Task: estimate the PET-OMat-S (machine-learned potential) result for K4Sb2O5 [Amm2] (ε_[001] = -2.4%, uniaxial).
Answer: strain energy per atom 1.167 meV atom⁻¹ and uniaxial stress (tension positive) -0.724 GPa

Task: estimate the r2SCAN result for WMo3N4 [C2/m] (+2.4% biaxial strain in the (100) plane).
Answer: electronic density of states near the Fermi level (within about 0.2 eV) 0.396 states/eV per atom and average in-plane stress (tensile positive) 14.19 GPa

Task: estimate the PBE result for GaAlP2 [P3m1] (remark: without LO-TO splitting).
Answer: maximum zone-center phonon frequency (no LO-TO splitting) 435 1/cm

Q: What does r2SCAN give for Sr2HfSnO6 [Fm-3m] (under 4.5 GPa pressure)?
A: The electron effective mass m* is 0.37 m0.

Task: estimate the LDA result for AuAl [R-3m].
Answer: electronic density of states near the Fermi level (within about 0.2 eV) 0.343 states/eV per atom, average band velocity magnitude at EF 10.71 10⁵ m/s and energy difference ΔE with respect to the Cmmm phase -6.52 meV atom⁻¹

Q: What does MACE-MPA-0 (machine-learned potential) give for CaCuOS [Pmmm] (remark: without LO-TO splitting)?
A: The maximum zone-center phonon frequency (no LO-TO splitting) is 424 1/cm.

Task: estimate the LDA result for Al2TeSe [R3m] (remark: without LO-TO splitting).
Answer: maximum zone-center phonon frequency (no LO-TO splitting) 454 1/cm

Q: What does PBE give for Ag2CuSn [Pmm2]?
A: The maximum first-shell Cu–neighbour separation r_max is 3.015 Å.

Q: What does PBE give for BaPbAl4Te8 [P422] (remark: doubtful)?
A: The hole conductivity effective mass (directional harmonic mean) is 0.350 m0.

Task: estimate the LDA result for ScMn2AlC [P4/mmm] (alternating spin-up and spin-down (110) planes) (remark: doubtful: it includes the strain energy of another functional's geometry).
Answer: total energy relative to the ferromagnetically initialized calculation 9.75 meV per Mn atom

Task: estimate the LDA result for SnSi7Ge8 [Cm] (-2.4% biaxial strain in the (100) plane).
Answer: computed minimum direct energy gap 0.338 eV

Task: estimate the PBEsol result for GaInB2N4 [P4/mmm].
Answer: electronic density of states near the Fermi level (within about 0.2 eV) 0.091 states/eV per atom